Compound; Symmetry; System; Functional; Volume [Å³ per atom]
Zn2Cd3S3Se2; R3m; -; HSE06; 24.5
Zr3NiGe2Si2; Pmm2; at 10 GPa; BEEF-vdW; 16.2
Mn3FeCo2Ni6; Pmm2; +2% biaxial strain in the (001) plane; PET-OMat-S (machine-learned potential); 11.7
In2Sn2O5; P-3m1; -; rev-vdW-DF2; 14.9